DFT results

tetragonal hafnium dioxide, uniaxial strain ∥ [001]: +2.4% by DFT (PBEsol) => energy relative to the unstrained cell 5.405 meV/atom, uniaxial stress, positive in tension 6.795 GPa
CsRbSc2Se4 [C2/m], uniaxially strained by -1.5% along [001], zero transverse strain by SevenNet-0 (machine-learned potential) => energy relative to the unstrained cell 1.328 meV/atom, uniaxial stress, positive in tension -0.982 GPa
delta-AlH3O3, (001) plane strained biaxially by +2% by MACE-MPA-0 (machine-learned potential) => energy relative to the unstrained cell 4.064 meV/atom, mean in-plane stress, positive in tension 4.471 GPa
silicon(IV) oxide [Ima2], uniaxially strained by +2% along [100], zero transverse strain by non-SCC DFTB (tight binding) => energy relative to the unstrained cell 2.129 meV/atom, uniaxial stress, positive in tension 2.104 GPa
AsBaCdF [P4/nmm], uniaxial strain ∥ [001]: +2% by MACE-MPA-0 (machine-learned potential) => energy relative to the unstrained cell 1.038 meV/atom, uniaxial stress, positive in tension 0.691 GPa
ordered Ga0.75Al0.25Sb [P3m1], under +0.75% shear between [1-100] and [11-20] by DFT (PBE) => energy relative to the unstrained cell 0.090 meV/atom, shear stress 0.174 GPa
HfLa2O6Sr [P21/c], under +2.4% shear between [001] and [010] by DFT-LDA => energy relative to the unstrained cell 1.736 meV/atom, shear stress 1.587 GPa
Ba2O6TiZr [P4/mmm], uniaxial strain ∥ [001]: +2% by r2SCAN meta-GGA => energy relative to the unstrained cell 4.414 meV/atom, uniaxial stress, positive in tension 4.968 GPa
Mg2PbSeTe2 [Imm2], uniaxial strain ∥ [010]: -1% by SevenNet-l3i5 (machine-learned potential) => energy relative to the unstrained cell 0.276 meV/atom, uniaxial stress, positive in tension -0.247 GPa
rhodium ditelluride [Pnnm], uniaxial strain ∥ [010]: +0.5% by PET-OMat-S (machine-learned potential) => energy relative to the unstrained cell 0.180 meV/atom, uniaxial stress, positive in tension 0.488 GPa
phenacite-type trigermanium tetranitride, (0001) plane strained biaxially by -1% by PET-OMat-S (machine-learned potential) => energy relative to the unstrained cell 3.135 meV/atom, mean in-plane stress, positive in tension -4.006 GPa
MoSi6W2 [C222], (001) plane strained biaxially by +2% by DFT (PBEsol) => energy relative to the unstrained cell 13.57 meV/atom, mean in-plane stress, positive in tension 7.897 GPa
Mo3S3Se5W [P3m1], under +3% shear between [0001] and [1-100] by GFN1-xTB (tight binding) (remark: doubtful: it relaxed to a cell whose proportions differ from the given one's by over 8%) => energy relative to the unstrained cell 0.427 meV/atom, shear stress 0.228 GPa
NbP [I41md], +3% biaxial strain in the (110) plane by SevenNet-0 (machine-learned potential) => energy relative to the unstrained cell 23.69 meV/atom, mean in-plane stress, positive in tension 7.376 GPa
NbO6ScSr2 [I4/m], uniaxially strained by +3% along [100], zero transverse strain by MACE-MPA-0+D3(BJ) (machine-learned potential) => energy relative to the unstrained cell 8.571 meV/atom, uniaxial stress, positive in tension 6.724 GPa
HfPdPtSi2Zr [Pmc21], (010) plane strained biaxially by -0.8% by DFT (PBEsol) => energy relative to the unstrained cell 2.316 meV/atom, mean in-plane stress, positive in tension -2.903 GPa
K2NbO6Ta [P4/mmm], (110)-plane biaxial strain: +1%, cell clamped out of plane by PET-MAD-S 1.6 (machine-learned potential) => energy relative to the unstrained cell 3.191 meV/atom, mean in-plane stress, positive in tension 3.952 GPa
tetragonal rutile tin(IV) oxide, uniaxially strained by +3% along [001], zero transverse strain by SevenNet-0 (machine-learned potential) => energy relative to the unstrained cell 11.42 meV/atom, uniaxial stress, positive in tension 9.430 GPa
GaB2N3 [Imm2], -1.6% biaxial strain in the (001) plane by PET-OMAD-S (machine-learned potential) => energy relative to the unstrained cell 6.829 meV/atom, mean in-plane stress, positive in tension -9.471 GPa
C2CrTi [R-3m], (11-20) plane strained biaxially by +0.8% by SevenNet-l3i5 (machine-learned potential) => energy relative to the unstrained cell 1.536 meV/atom, mean in-plane stress, positive in tension 3.315 GPa
ordered Ga0.5Al0.5P [R3m], (0001) plane strained biaxially by +3% by DFT (PBEsol) => energy relative to the unstrained cell 20.29 meV/atom, mean in-plane stress, positive in tension 5.188 GPa
Ag3Cu3Al2 [R-3m], -3.6% biaxial strain in the (0001) plane by MACE-MPA-0 (machine-learned potential) => energy relative to the unstrained cell 27.11 meV/atom, mean in-plane stress, positive in tension -8.383 GPa
B2CoFe [P21/m], (001) plane strained biaxially by +1.6% by PET-OMat-S (machine-learned potential) => energy relative to the unstrained cell 5.779 meV/atom, mean in-plane stress, positive in tension 7.333 GPa
BiKMg [P4/nmm], under +1.5% shear between [100] and [001] by PET-OMAD-S (machine-learned potential) => energy relative to the unstrained cell 0.216 meV/atom, shear stress 0.145 GPa
cobalt dichloride, atomically thin sheet, -0.75% uniaxial strain along the shortest lattice vector by SevenNet-0 (machine-learned potential) => energy relative to the unstrained cell 0.234 meV/atom, uniaxial stress, positive in tension -0.278 N/m
CuAlTe2 [I-42d], +1.2% uniaxial strain along [110] by SevenNet-l3i5 (machine-learned potential) => energy relative to the unstrained cell 0.729 meV/atom, uniaxial stress, positive in tension 0.697 GPa
NbO5Ta [Pmc21], (010) plane strained biaxially by +1.5% by DFT (PBE) => energy relative to the unstrained cell 1.005 meV/atom, mean in-plane stress, positive in tension 0.806 GPa
ordered CdS0.5Se0.5 [Pm], uniaxially strained by -1.5% along [100], zero transverse strain by Stillinger-Weber (force field) => energy relative to the unstrained cell 1.992 meV/atom, uniaxial stress, positive in tension -1.641 GPa
In2Ga2P3As [R3m], +3% biaxial strain in the (0001) plane, other dimensions held by RPBE => energy relative to the unstrained cell 18.22 meV/atom, mean in-plane stress, positive in tension 3.556 GPa
In4GaAlSb6 [Cm], +1% uniaxial strain along [100] by PET-OMat-S+D3(BJ) (machine-learned potential) => energy relative to the unstrained cell 0.366 meV/atom, uniaxial stress, positive in tension 0.362 GPa
scotlandite (lead sulphite), uniaxial strain ∥ [001]: +1% by PET-OMat-S (machine-learned potential) => energy relative to the unstrained cell 0.187 meV/atom, uniaxial stress, positive in tension 0.382 GPa
BiSb7Te12 [R3m], (0001) plane strained biaxially by +2% by PET-OMAD-S+D3(BJ) (machine-learned potential) => energy relative to the unstrained cell 3.246 meV/atom, mean in-plane stress, positive in tension 0.782 GPa